The (101) surface of ZrV2Ga4 [I4/mmm] (12.0 Å film) was studied in LDA, where its WF equals 4.9 eV.
L12 Cu3Pd [Pm-3m, no. 221] was studied in PBEsol, where its DOS within ~0.4 eV of E_F equals 0.406 states/eV per atom.
Within rev-vdW-DF2, Te substituting for S (next to 3 Sn) in HfSn3S2Se6 [Pm] (1 in 8) is found to have a ΔE_sub of 0.5 eV.
Within HLE16, the Mg5O6Zn (110) surface [P-4m2, no. 115] (film 11.9 angstroms in thickness) is found to have an E_vac − E_CBM of 2.6 eV.
Within LDA, the (001) surface of CaTiF6 (calcium hexafluorotitanate) [Fm-3m, no. 225] (film 8.2 angstroms in thickness) is found to have an ionization energy of 9.6 eV.
AlBaCuSi2 [I-4m2, no. 119] was studied in LDA, where its DOS within ~0.4 eV of E_F equals 0.267 states/eV per atom.
the Co6NbTi5 (001) surface [Immm, no. 71] (film 11.7 angstroms in thickness) was studied in PBEsol, where its DOS within ~0.2 eV of E_F equals 1.227 states/eV per atom.
Within PBEsol, a freestanding sheet of ZrI2 (zirconium diiodide) is found to have an E_vac − E_CBM of 3.7 eV.
Within r2SCAN, a substitutional tungsten impurity at the indium site in InGaZnO4 (IGZO) [R3m, no. 160] (1 of 4 replaced) is found to have a cell length a of 3.316 Å, a cell parameter along the c axis of 25.60 Å, an avg. dopant–NN distance (6 neighbors) of 2.124 Å and a relative change in mean atomic volume of -0.305 %.
Within PBEsol, Ga5Sb2AsSe3 [Pmm2] (remark: doubtful: the gap is so narrow that the bands may be inverted) is found to have a harmonic mean of the directional hole effective masses of 0.217 m₀.
Nb2MnIr3 [P2/m] was studied in r2SCAN, where its computed E_g equals 0.0 eV.
the Cl5Cs2Tl3 (100) surface [C2/m, no. 12] (film 6.7 angstroms in thickness) was studied in r2SCAN, where its ionization energy equals 5.4 eV.